Simulation summary

Crystal & Space group & System & Theory & Remark & Result \\
\hline
Al$_{4}$Co & I4/mmm & - & DFT-PBEsol & - & density of states N(E) averaged over approximately E$_{F}$ ± 0.2 eV 0.434 states/eV per atom; unscreened plasma energy averaged over polarisation directions 6.383 eV; Drude ħω_p (ab-plane component) 6.654 eV; intraband plasma frequency ω$_{p}$ (E ∥ c) 5.806 eV; directionally averaged resistivity–mean free path product 9.755 10⁻¹⁶ Ω m²; in-plane ρ$_{0}$ × λ (⊥ c) 9.304 10⁻¹⁶ Ω m² \\
Cu$_{3}$Mn & Cmmm & uniaxial strain ε = +1.5% along [010] & DFT-PBE & not the ground state & density of states N(E) averaged over approximately E$_{F}$ ± 0.2 eV 0.450 states/eV per atom; average electron speed at the Fermi level 4.582 10⁵ m/s; degree of spin polarisation around E$_{F}$ -34.32 %; max. atomic spin moment m$_{s}$ 3.385 Bohr magnetons \\
TiVO4 & I-4m2 & +1% uniaxial strain along [001] & DFT-PBE & - & density of states N(E) averaged over approximately E$_{F}$ ± 0.2 eV 0.552 states/eV per atom; degree of spin polarisation around E$_{F}$ 96.09 %; max. atomic spin moment m$_{s}$ 0.797 Bohr magnetons; strain energy 0.337 meV atom⁻¹; axial stress under uniaxial loading (tensile positive) 0.896 GPa \\
AlCo$_{2}$Nb & P4/mmm & - & DFT-r2SCAN & - & density of states N(E) averaged over approximately E$_{F}$ ± 0.2 eV 0.689 states/eV per atom; average electron speed at the Fermi level 4.050 10⁵ m/s \\
rock-salt SiC & Fm-3m & - & DFT-PBEsol & - & density of states N(E) averaged over approximately E$_{F}$ ± 0.2 eV 0.150 states/eV per atom; average electron speed at the Fermi level 5.142 10⁵ m/s \\
tungsten & Im$\bar{3}$m & -0.75% (110) biaxial strain & DFT-PBE & - & density of states N(E) averaged over approximately E$_{F}$ ± 0.2 eV 0.457 states/eV per atom; average electron speed at the Fermi level 8.121 10⁵ m/s; strain energy 3.676 meV atom⁻¹; average in-plane stress (tensile positive) -4.149 GPa \\
Co2FeTl & Fm-3m & - & DFT (LDA) & doubtful & density of states N(E) averaged over approximately E$_{F}$ ± 0.2 eV 0.457 states/eV per atom; degree of spin polarisation around E$_{F}$ -4.15 % \\
Sn$_{4}$Ag$_{2}$HfCa & P4/mmm & -1.5% [110] uniaxial strain, lateral dimensions fixed & DFT-PBE & - & density of states N(E) averaged over approximately E$_{F}$ ± 0.2 eV 0.412 states/eV per atom; strain energy 1.889 meV atom⁻¹; axial stress under uniaxial loading (tensile positive) -1.730 GPa \\
Zr3V2N5 & Immm & - & LAK & - & density of states N(E) averaged over approximately E$_{F}$ ± 0.2 eV 0.370 states/eV per atom; degree of spin polarisation around E$_{F}$ 45.28 %; max. atomic spin moment m$_{s}$ 2.088 Bohr magnetons \\
FeCoSi4 & R-3m & - & DFT (LDA) & - & density of states N(E) averaged over approximately E$_{F}$ ± 0.2 eV 0.587 states/eV per atom \\
MoNiP2 & P-3m1 & -1.6% biaxial strain in the (0001) plane & DFT-PBEsol & - & density of states N(E) averaged over approximately E$_{F}$ ± 0.2 eV 0.251 states/eV per atom; strain energy 7.300 meV atom⁻¹; average in-plane stress (tensile positive) -5.558 GPa \\
VTaS$_{5}$ & Amm2 & - & DFT-PBE & - & density of states N(E) averaged over approximately E$_{F}$ ± 0.2 eV 0.619 states/eV per atom; degree of spin polarisation around E$_{F}$ 39.47 %; max. atomic spin moment m$_{s}$ 1.050 Bohr magnetons \\
BiSbGa2Te6 & Pm & -1.5% uniaxial strain along [010] & PBE+D3(BJ) & - & density of states N(E) averaged over approximately E$_{F}$ ± 0.2 eV 0.364 states/eV per atom; strain energy 1.141 meV atom⁻¹; axial stress under uniaxial loading (tensile positive) -0.859 GPa \\
CoRu$_{5}$NbTa & Immm & - & DFT-PBEsol & - & density of states N(E) averaged over approximately E$_{F}$ ± 0.2 eV 1.164 states/eV per atom \\
AuInSb$_{2}$ & R3m & - & RPBE+D3 & - & density of states N(E) averaged over approximately E$_{F}$ ± 0.2 eV 0.620 states/eV per atom; average electron speed at the Fermi level 6.020 10⁵ m/s \\
Co$_{3}$Ti$_{3}$Ge$_{2}$Si & P$\bar{6}$ & - & DFT-PBEsol & - & density of states N(E) averaged over approximately E$_{F}$ ± 0.2 eV 0.775 states/eV per atom \\
CrMoN2 & P-3m1 & -1.2% biaxial strain in the (0001) plane & WC & doubtful & density of states N(E) averaged over approximately E$_{F}$ ± 0.2 eV 0.665 states/eV per atom; average electron speed at the Fermi level 4.515 10⁵ m/s \\
Pb$_{2}$CGe & R3m & - & DFT-PBE & - & density of states N(E) averaged over approximately E$_{F}$ ± 0.2 eV 0.221 states/eV per atom \\
MnPtCoFe & Pmmm & - & DFT-PBEsol & not the ground state & density of states N(E) averaged over approximately E$_{F}$ ± 0.2 eV 1.525 states/eV per atom; average electron speed at the Fermi level 2.569 10⁵ m/s; degree of spin polarisation around E$_{F}$ 44.21 %; max. atomic spin moment m$_{s}$ 1.946 Bohr magnetons \\
D023 zirconium trialuminide & I4/mmm & 10 GPa & DFT-PBEsol & - & density of states N(E) averaged over approximately E$_{F}$ ± 0.2 eV 0.257 states/eV per atom \\
SnAuAg$_{2}$ & F$\bar{4}$3m & - & DFT-PBE & - & density of states N(E) averaged over approximately E$_{F}$ ± 0.2 eV 0.236 states/eV per atom; average electron speed at the Fermi level 10.33 10⁵ m/s \\
ReNbS$_{2}$Se$_{2}$ & P3m1 & - & DFT-PBE & - & density of states N(E) averaged over approximately E$_{F}$ ± 0.2 eV 0.726 states/eV per atom; degree of spin polarisation around E$_{F}$ 12.66 %; max. atomic spin moment m$_{s}$ 0.307 Bohr magnetons \\
Ca2TaSnO6 & P4/mmm & - & DFT-PBE & - & density of states N(E) averaged over approximately E$_{F}$ ± 0.2 eV 0.404 states/eV per atom \\
ordered HgTe$_{0.5}$S$_{0.5}$ & Fmmm & - & DFT (LDA) & - & density of states N(E) averaged over approximately E$_{F}$ ± 0.2 eV 0.463 states/eV per atom \\